Calculated properties

formula	space group	system	method	result
Mn8P2Sb5As	Cm	-	mBEEF	magnetic moment per atom 1.20 Bohr magnetons per atom
Ba4AsS3	Pm-3m	+1.2% biaxial strain in the (111) plane	vdW-DF-cx	D(E) averaged from about 0.2 eV below to about 0.2 eV above E_F 0.536 states/eV per atom
CuPtRuTi	Pmmm, No. 47	pressurized to 6 GPa	hybrid DFT (HSE06)	calculated E_g 0.00 eV
Pb3CGe2	P-4m2, No. 115	-	DFT (r2SCAN)	ΔE_f 0.74 eV/atom
ordered NbCoGe0.5Si0.5	Pmc21, No. 26	pressurized to 12 GPa	DFT (r2SCAN)	calculated E_g 0.00 eV
Li2InBiBr6	R-3	-	DFT-PBEsol	directionally averaged hole effective mass (harmonic mean) 0.497 mₑ; G_H 7.74 GPa; E_Hill 19.77 GPa; ν (Hill average) 0.277; longitudinal acoustic velocity (polycrystalline average) 2.426 km s⁻¹
Hg4ZnMgSe6	Cm, No. 8	-	hybrid DFT (HSE06)	atomic volume 27.8 Å³/atom
Al2CuAgS4	I-42m, No. 121	biaxially strained by +0.5% in the (001) plane	DFT (r2SCAN)	directionally averaged hole effective mass (harmonic mean) 0.710 mₑ; total energy per atom referenced to zero strain 0.263 meV per atom; average in-plane stress (tensile positive) 0.457 GPa